DFT results

We ran r²SCAN on alpha-SnO in P4/nmm and found that its energy of formation is -1.36 eV/atom. Experiment gives SnO (P4/nmm) a formation enthalpy of -285.8 kJ/mol, or -1.481 eV/atom (romarchite).
When A15 Ti3Ir in Pm-3n, cubic is calculated with r²SCAN+D4, the energy of formation is -0.61 eV/atom.
We ran revPBE+D3 on α-P4S3 in Pnma, orthorhombic and found that its energy of formation is -0.07 eV/atom. Experiment gives P4S3 (Pnma) a formation enthalpy of -37 kcal/mol (298 K).
We ran PBEsol on CuF in F-43m, cubic and found that its energy of formation is -0.70 eV/atom.
When Ba3NiTa2O9 in P-3m1, trigonal is calculated with r²SCAN+D4, the energy of formation is -3.10 eV/atom.
When rutile MnF2 in P4_2/mnm, tetragonal is calculated with PBE, the energy of formation is -2.33 eV/atom. Experimentally, it has a formation enthalpy of -803 kJ/mol, or -2.77 eV/atom (298 K).
We ran PET-OMATPES (a learned potential that was trained on r²SCAN), at its own relaxed structure and not DFT's on full-Heusler Fe2VSn and found that its energy of formation is 0.05 eV/atom.
When Ba2InSbSe5 in Cmc2_1, orthorhombic is calculated with r²SCAN+rVV10, corrected for spin-orbit coupling, the energy of formation is -1.40 eV/atom.
We ran RPBE on Ba2Cu3O4Cl2 in I4/mmm, tetragonal and found that its energy of formation is -1.44 eV/atom.
We ran RPBE on TmAu2 in I4/mmm, tetragonal and found that its energy of formation is -0.88 eV/atom.
We ran PBE on ScSI in Pmmn, orthorhombic and found that its energy of formation is -1.66 eV/atom.
When InBr3 in C2/m, monoclinic is calculated with rev-vdW-DF2, the energy of formation is -0.82 eV/atom. Experimentally, it has a formation enthalpy of -429 kJ/mol (298 K).